CO2 adsorption complex on clean Ir(111), coverage 0.98 per nm², intact / r²SCAN+rVV10 / Q_Bader(adsorbate), net: -0.03 e / work function change upon adsorption: -0.13 eV
w-Al0.83Sc0.17N:Gd with Gd at 12.5% of cation sites, stress-free, one quasi-random Al34Sc8Gd6N48 cell, lowest unconstrained path found for polarization reversal in 48 formula units / LDA (remark: not checked against measurements) / ferroelectric switching barrier: 48.2 meV per formula unit
gas-phase reaction [GaH2Cl]2 → 2 GaH2Cl / a collision-limit estimate on CCSD(T)//PBE0-D3(BJ) (remark: not checked against measurements) / upper limit of log10 k∞ (k∞ in s⁻¹) at 200 °C: 6.0 / upper limit of log10 k∞ (k∞ in s⁻¹) at 300 °C: 8.0 / upper limit of log10 k∞ (k∞ in s⁻¹) at 400 °C: 9.4
Cu2O(100) slab with 5.6 bridge-bonded OH per nm² (native Cu oxide model), tricarbonyl(trimethylenemethane)ruthenium adsorbed on a full inhibitor layer of butanethiol (bound by BuSH + OH* → C4H9S* + H2O; 5.6 per nm²), 1.43 nm² cell, gas at 10 Pa / transition-state theory on rev-vdW-DF2//r²SCAN+rVV10 (remark: not checked against measurements; with estimated vibrations) / log10 of the fractional coverage of physisorbed or chemisorbed intact molecules in equilibrium with the gas at 250 °C, not counting reactions: -11.4
am-InGaZnO4, In atom (bonded to 6 O at 2.13 to 2.40 Å), defect-free, quenched sample 8 / r²SCAN with semicore states (remark: such values missed their lab check, which had only other elements; a learned potential made the glass) / ¹¹⁵In quadrupole coupling C_Q (eQV_zz/h): 224 MHz
Ge-doped wurtzite GaN with Ge on 18.8% of cation sites and charge-compensating vacancies on 6.25% of cation sites, stress-free, one quasi-random Ga36Ge9N48 cell / r²SCAN (remark: not checked against measurements) / electromechanical coupling coefficient k_t²: 1.5 %
Zn-doped rocksalt Al0.67Sc0.33N with 6.25% cation substitution and charge-compensating vacancies on 2.08% of the nitrogen sites, stress-free, one quasi-random Al29Sc16Zn3N47 cell / r²SCAN+rVV10 (remark: not checked against measurements) / cell parameter a: 4.232 Å
normal-density SiO2 continuous random network generated by bond switching, reaction Si-O + HF → Si-F + H-O of one molecule with one Si-O bond, at one 1.62 Å bond picked for a low transition state, with the attacked Si bonded to 4 O, and the leaving O to 2 Si at an angle of 122° to the bond, in the product / r²SCAN+rVV10 (remark: the glass is a bond-switching model; the attacked bond doesn't fully break) / Si–O distance for the scissile bond (attacked to departing atom): 1.83 Å / Si–F_mol distance at the attacked Si: 1.65 Å / internuclear distance r from the transferred H to the F of the attacking molecule: 2.15 Å / O(leaving)–H(transferred) distance: 0.99 Å
reaction Mo(N(CH3)2)* → Mo* + N(CH3)2* on Mo(110) precovered with 10.7 O per nm², 1.12 nm² cell / rev-vdW-DF2 (remark: the layer has a lower arrangement that the search missed; the barrier may be too high, as the path starts above the reactants' lowest state; the layer rearranges into a higher form than its reference, and a lower one may exist) / TS Mo···N distance (bond cleavage): 2.53 Å / ν_imag of the transition state (magnitude, slab frozen): 132 cm⁻¹ / Bader charge on the adsorbate in the transition state (net): 0.19 e / zero-point energy correction to the forward activation energy: -0.01 eV
amorphous indium zinc oxide (In:Zn = 1:2 in atomic ratio) with interstitial oxygen, at a site where it rests at charge 0 as a peroxide ion, with O bonded to Zn at 2.00 Å, Zn at 2.07 Å, In at 2.24 Å, and O bonded to In at 2.19 Å, In at 2.51 Å / HSE06 (remark: a learned potential made the glass; not checked against measurements, and a related check on crystals missed; a single hole may be bound too weakly; one site in one model; a lower form of another sort isn't counted) / effective electron–electron correlation energy U: -1.48 eV
gas-phase reaction e + GeH(NH2) → Ge(NH2) + H⁺ + 2e / CCSD(T)//ωB97X-D3(BJ) (remark: not checked against measurements) / thermochemical threshold at 0 K: 16.55 eV
O vacancy with added H near the amorphous SiO2/amorphous InGaZnO4 interface (model 2), 6.6 Å into the amorphous InGaZnO4 from interface 1 / r²SCAN (remark: one site in one model; the passivant doesn't stay bonded at the defect; its depth differs with its charge; this method missed its lab check) / O–H interatomic distance, q = +3: 0.993 Å / harmonic ν(O-H) at charge state +3: 3132 cm⁻¹ / anharmonic ν̃(O–H) stretch, charge state +3: 2774 cm⁻¹ / harmonic O-D stretch wavenumber at charge state +3: 2280 cm⁻¹ / O-D local vibrational mode (LVM) frequency with anharmonic correction, charge state +3: 2093 cm⁻¹
SiICH2CHCH2/IrSi(011), Si-terminated, axes b < a < c / rev-vdW-DF2 / Si-I bond length of the adsorbed species: 2.64 Å
gaseous WO, name: tungsten monoxide / CCSD(T)//ωB97X-D3(BJ) (remark: not checked against measurements; includes a large, rough spin-orbit shift) / VDE (anion): 0.99 eV
SiCl2OC(CH3)(CHC(CH3)(O))* → acac* + SiCl2* on the Si-terminated NiSi2(111) surface, acac: acetylacetonate / rev-vdW-DF2 (remark: this method missed its lab check) / forward activation barrier from the adsorbed reactant: 1.54 eV
amorphous multicomponent oxide with In, Ga and Zn cations in a mole ratio of 4:2:3, In atom (neighbours O at 2.15, 2.15, 2.19, 2.23, 2.25 and 2.27 Å; nearest metal Zn at 3.03 Å; 4.32 Å from the defect) at an O vacancy (charge +1; the missing O was bonded to 1 In, 1 Ga and 1 Zn; nearest metals In at 1.5 Å, Zn at 2.1 Å, Zn at 2.8 Å, Ga at 3.2 Å and Ga at 3.4 Å) / r²SCAN (remark: not checked against measurements; a learned potential made the glass; this method's Ga and In couplings were 30 to 70% too small in two measured radicals; the isotropic part lacks core polarization; this form is never the stable one in HSE06) / A_iso(¹¹⁵In): 66.0 MHz / ¹¹⁵In hyperfine interaction along the principal axis of weakest coupling: 65.0 MHz / principal hyperfine parameter A_ii of ¹¹⁵In (second largest in magnitude): 65.8 MHz / largest-magnitude eigenvalue of the In-115 hyperfine matrix: 67.1 MHz
HfO2:Fe (Pca2₁, 6.25% cation-site substitution, 1.56% of O sites vacant for charge balance), stress-free, one quasi-random Hf30Fe2O63 cell / HSE06 (remark: not checked against measurements) / mean optical dielectric constant: 4.45
defect complex of an oxygen vacancy and an added nitrogen atom near the a-HfO2/a-InGaZn4O7 heterointerface, 0.2 Å into the amorphous HfO2 from interface 1 / HSE06 (remark: one site in one model) / M_tot (spin) for charge state -1: 0.00 Bohr magnetons / N–Zn bond length, the shortest bond of the N atom, in charge state -1: 1.955 Å / IAO atomic charge of N for the defect in charge state -1: -1.14 e
the gas-phase ion-pair formation e⁻ + MoHCl4 → MoCl4⁺ + H⁻ + e⁻ / ωB97M-V//ωB97X-D3(BJ) (remark: not checked against measurements) / thermochemical threshold at 0 K: 9.45 eV
clean Ru(0001), reaction [C5H14NSi]* + Ru(dmpd)2 → dmpd* + [C5H14NSi]Ru(dmpd)* (Ru(dmpd)2 = bis(2,4-dimethylpentadienyl)ruthenium) at a full inhibitor layer of (dimethylamino)trimethylsilane (bound by SiMe3(NMe2) → SiC5H14N* + ½ H2; 1.9 per nm²), 1.57 nm² cell, gas at 10 Pa / transition-state theory on rev-vdW-DF2//r²SCAN+rVV10 (remark: not checked against measurements; from a constrained structure, not a true saddle; with estimated vibrations) / log10 of the first-order rate constant for reaction of the adsorbed species, in s⁻¹, at 250 °C: -19.0
a single Cu adatom at an A step (with a square microfacet), with Ti in every second site of its edge, of Cu(111) / transition-state theory on r²SCAN+rVV10 with PBEsol's prefactor (remark: this method missed its lab check on barriers; the added element's arrangement is assumed; the prefactor is assumed, and may be tenfold off) / exchange rate per path for step descent at 25 °C: 1.2e+09 s⁻¹ / exchange rate per path for step descent at 100 °C: 5.2e+09 s⁻¹ / exchange rate per path for step descent at 250 °C: 2.9e+10 s⁻¹ / exchange rate per path for step descent at 400 °C: 7.4e+10 s⁻¹
SiC (polytype 3C, space group F-43m, dopant P, C-site dopant occupancy 3.12%, concentration 1.5×10²¹ cm⁻³), periodic array of neutral dopants, at the undoped r2SCAN lattice, no spin-orbit coupling / TASK on r²SCAN geometries (remark: not checked against measurements) / number of delocalised electrons contributed per dopant: 1
gaseous MgHEt, name: ethylhydridomagnesium / ωB97X-D3(BJ) / E_ZPE: 1.874 eV
the gas-phase oxygen transfer RhCl(CO) + N2O → RhOCl(CO) + N2 / PW6B95-D3(BJ)//ωB97X-D3(BJ) (remark: the same calculation in ωB97M-V missed its lab check on transition metals' reaction enthalpies) / enthalpy change from reactants to products at 298 K: -116.8 kJ mol⁻¹
C2H4 adsorbed on the clean C54 TiSi2(001) surface, coverage 0.64 per nm², intact / RPBE (remark: the thin slab distorts; the surface is metastable, as it has a lower form) / shortest C_ads–Si_surf bond distance: 1.99 Å
a-HfO2 slab with 6.7 surface OH per nm², H2O adsorbed on a full inhibitor layer of hexafluoroacetylacetone (enol) (bound by Hhfac + OH* → C5HO2F6* + H2O; 2.5 per nm²), 1.19 nm² cell / optB88-vdW//r²SCAN+rVV10 (remark: r2SCAN+rVV10 missed its lab check on layers' densities and losses; one patch of a glass that a learned potential made) / molecular adsorption energy, E(surface + molecule) − E(surface) − E(molecule): -0.77 eV
bare (10-10) face of AlN, surface Al atom (bonded to 3 N, and to Cl of the adsorbate; 0.1 Å above the adsorbate-free surface's top heavy atom) beside reacted MoO2Cl2 (split into ClMoO2 (on Al and N) and Cl (on Al)), coverage 1.08 per nm² / r²SCAN ΔSCF on r²SCAN+rVV10 geometries (remark: its lab check passed, but had no case like this; other products may be lower) / E_B(Al 2p3/2) − E_B(substrate Al 2p3/2): -0.05 eV / initial-state part of BE(Al 2p3/2) − BE(substrate Al 2p3/2): -0.21 eV / Al 2p3/2 XPS shift due to final-state effects, measured from the substrate's own peak: 0.16 eV
bare TiN(100), reaction [C4H12NSi]* + Mo(NtBu)2(NMe2)2 → NMe2* + [C4H12NSi]Mo(NtBu)2(NMe2)* (Mo(NtBu)2(NMe2)2 = bis(tert-butylimido)bis(dimethylamido)molybdenum) at a full inhibitor layer of bis(dimethylamino)dimethylsilane (bound by SiMe2(NMe2)2 → SiC4H12N* + C2H6N*; 1.1 per nm²), 1.78 nm² cell / r²SCAN+rVV10 (remark: its electronic state is in doubt) / min of the two reacting Mo-N distances at the TS: 2.86 Å / longer of the two Mo-N distances involved in the reaction at the transition state: 3.72 Å / reacting N-Ti distance at the transition state: 2.35 Å
SiO2 on a 4H-SiC(1-100) substrate, C atom (bonded to 3 Si at 1.78 to 1.81 Å; 1.9 Å from the defect's centre; 1.2 Å into the 4H-SiC from the interface) at interstitial H (charge -1; 0.6 Å into the amorphous SiO2 from the interface) in a stack / HSE06 ΔSCF (remark: atoms' shifts narrowly missed their lab check; one small model of the interface; the H stays a proton, with its electrons on the stack's own atoms) / defect-induced shift in the C 1s binding energy of the same atom: -3.55 eV
gaseous GaMe2(iBu) / PBE0-D3(BJ) / shortest Ga-C bond length (center to ligand): 1.967 Å / longest Ga–C coordination distance at the Ga center: 1.972 Å / intrinsic atomic orbital charge on the central Ga: 0.92 e / central-atom Ga charge from Bader charge analysis: 1.31 e
wurtzite GaN, arsenic on the nitrogen site (As_N), charge +1, spin 1/2, about C1 symmetry, nucleus: Ga with 4 N at 1.96 to 1.97 Å, 3.27 Å from the atom with the most spin / PBEsol on HSE06 geometries / site spin magnetisation (Voronoi-cell integration): 0.000 electrons
the gas-phase dissociative ionization e⁻ + SnH2Ph → SnHPh + H⁺ + 2 e⁻ / CCSD(T)//ωB97X-D3(BJ) (remark: not checked against measurements) / thermochemical threshold at 0 K: 15.49 eV